HSE06 run on BaTi4S8 (R-3m) finished: density of states within about 0.4 eV of the Fermi level = 0.396 states/eV per atom
r2SCAN run on corundum-type dititanium trioxide, Cr(Ti) center, 12.5% Cr (remark: doubtful: the cells may be in different spin or electronic states, so their differences needn't come from the stated change) finished: density of states within about 0.4 eV of the Fermi level = 0.434 states/eV per atom
r2SCAN+SOC run on Sc3Ru3ZnGa8 (Pm-3m), far pair finished: density of states within about 0.4 eV of the Fermi level = 0.382 states/eV per atom
PBEsol run on Pt3Cu2 (P-3m1), Zn substituting for Cu, 1 in 14 finished: density of states within about 0.4 eV of the Fermi level = 0.796 states/eV per atom
PBEsol run on L12 Ni3In, vanadium on the In site, 1 in 8 finished: density of states within about 0.4 eV of the Fermi level = 1.088 states/eV per atom, spin polarisation near the Fermi level = -17.98 %, net spin moment of the cell = 3.502 μB, largest spin moment on one atom = 0.175 μB
HSEsol run on Zr2Ir2NiCuAl2 (P-4m2) finished: density of states within about 0.4 eV of the Fermi level = 0.496 states/eV per atom, shear modulus (Hill average) = 38.16 GPa, Young's modulus (Hill average) = 107.5 GPa, elastic constant C11 = 244.9 GPa, elastic constant C12 = 163.2 GPa, elastic constant C13 = 180.9 GPa
r2SCAN run on La4NiGa3 (Pmm2) finished: density of states within about 0.4 eV of the Fermi level = 0.913 states/eV per atom
r2SCAN run on L12-ordered CoPt3, Ga(Pt) center, 1 in 24 finished: density of states within about 0.4 eV of the Fermi level = 0.732 states/eV per atom, spin polarisation near the Fermi level = -21.82 %, largest spin moment on one atom = 2.286 μB